First-principles data

The (11-20) surface of Cd2ZnS3 (P3m1) (8.1 Å film) was studied in PBE+D3(BJ) (remark: doubtful: it includes the strain energy of another functional's geometry), where its surface energy equals 0.52 J/m2. Within PET-OMAD-S (machine-learned potential), the (100) surface of SbSe3 (P4/mmm) (film thickness 5.8 Å) is found to have a surface energy of 0.27 J/m2. The (010) surface of Ni2GeSi (P21/m) (6.9 Å film) was studied in PET-OMat-S (machine-learned potential), where its surface energy equals 1.50 J/m2. Within rev-vdW-DF2, the (100) surface of FeB-type HfSi (film thickness 3.4 Å) (remark: doubtful: it includes the strain energy of another functional's geometry) is found to have a surface energy of 2.64 J/m2. Within DFT (r2SCAN), the (110) surface of TiRuNiAl (P4mm) (film thickness 4.3 Å) (remark: doubtful: it includes the strain energy of another functional's geometry) is found to have a surface energy of 2.08 J/m2. The (111) surface of Co (Fm-3m) (film thickness 8.1 Å) was studied in revPBE (remark: doubtful: it includes the strain energy of another functional's geometry), where its surface energy equals 1.89 J/m2. Experimentally, Co (Fm-3m) has a mean surface energy of 2.282 J/m² (high temperature, near melting point). Within DFT-PBE, the (010) surface of InGa2P3 (Imm2) (film thickness 17.7 Å) (remark: doubtful: it includes the strain energy of another functional's geometry) is found to have a surface energy of 0.74 J/m2. Within rigid-ion Morse (force field), the (0001) surface of ilmenite NiTiO3 (R-3) (film thickness 4.5 Å) (remark: not the ground state) is found to have a surface energy of 2.41 J/m2. The (110) surface of RuFe2Ni3 (P4/mmm) (7.1 Å film) was studied in DFT-PBEsol, where its surface energy equals 2.74 J/m2. Within PET-MAD-S 1.6 (machine-learned potential), the (110) surface of fluorite SrF2 (Fm-3m) (8.0 Å film) is found to have a surface energy of 0.65 J/m2. Experiment gives SrF2 (fluorite, Fm-3m) a surface energy of 0.356 J/m² (controlled cleavage). The (10-10) surface of 4H-ZnSe (film thickness 3.5 Å) was studied in PET-OMat-S (machine-learned potential), where its surface energy equals 0.23 J/m2. Experiment gives ZnSe (F-43m) a surface energy of 0.6 J/m² ((110) face, fracture energy, fracture experiments). The (110) surface of CsCl-type HfRu (film thickness 11.4 Å) was studied in revPBE (remark: doubtful: it includes the strain energy of another functional's geometry), where its surface energy equals 2.14 J/m2. Within DFT-PBE, the (100) surface of In5P4As (Imm2) (6.4 Å film) is found to have a surface energy of 0.60 J/m2. Within RPBE, the (100) surface of FeNiB2 (Pmn21) (film thickness 6.1 Å) (remark: doubtful: it includes the strain energy of another functional's geometry) is found to have a surface energy of 2.86 J/m2. The (110) surface of RuZnB4 (Pmm2) (film thickness 9.8 Å) was studied in DFT-PBE, where its surface energy equals 0.94 J/m2. Within DFT-PBEsol, the (001) surface of CrB (Cmcm) (5.8 Å film) is found to have a surface energy of 4.31 J/m2. The (010) surface of HfTiCSi (Pmc21) (film thickness 14.4 Å) was studied in DFT-PBE, where its surface energy equals 1.92 J/m2. Within LDA (VWN), the (001) surface of Cu2As (P4/nmm) (film thickness 5.9 Å) (remark: doubtful: it includes the strain energy of another functional's geometry) is found to have a surface energy of 0.96 J/m2. Within RPBE, the (001) surface of beta-Ag2Te (film thickness 7.7 Å) (remark: doubtful: it includes the strain energy of another functional's geometry) is found to have a surface energy of 0.12 J/m2. Within WC, the (11-20) surface of hexagonal MoP (film thickness 8.0 Å) (remark: doubtful: it includes the strain energy of another functional's geometry) is found to have a surface energy of 2.69 J/m2. Within DFT (LDA), the (11-20) surface of CrSi (P63/mmc) (8.3 Å film) (remark: doubtful: it includes the strain energy of another functional's geometry) is found to have a surface energy of 1.06 J/m2. The (11-20) surface of BaAu2 (P6/mmm) (9.6 Å film) was studied in DFT (LDA) (remark: doubtful: it includes the strain energy of another functional's geometry), where its surface energy equals 0.84 J/m2. The (110) surface of WGeSi (I4mm) (13.9 Å film) was studied in DFT (r2SCAN) (remark: doubtful: it includes the strain energy of another functional's geometry), where its surface energy equals 2.14 J/m2. Within DFT-PBE, the (100) surface of IrPdSi2 (Pmn21) (film thickness 8.7 Å) (remark: doubtful: it includes the strain energy of another functional's geometry) is found to have a surface energy of 1.96 J/m2.